First-principles data

compound	case	method	remark	result
polar orthorhombic Hf<sub>0.75</sub>Zr<sub>0.25</sub>O<sub>2</sub> (space group 29) with a cation-site Ti fraction of 6.25%	stress-free, one quasi-random Hf23Zr7Ti2O64 cell, single domain, axis 1 the long one and 3 along the polarization as counted from fluorite	HSE06	not checked against measurements	stiffness matrix element C11 292 GPa; stiffness matrix element C22 397 GPa; stiffness matrix element C33 391 GPa; stiffness matrix element C23 115 GPa; stiffness matrix element C13 66 GPa; stiffness matrix element C12 102 GPa
wz-GaN:Sr,Hf with 8.33% Sr and 8.33% Hf as percentages of all cation sites	stress-free, one quasi-random Ga40Sr4Hf4N48 cell, single domain	LDA	not checked against measurements	stiffness matrix element C11 289 GPa; stiffness matrix element C12 133 GPa; stiffness matrix element C13 108 GPa; stiffness matrix element C33 299 GPa; stiffness matrix element C44 76 GPa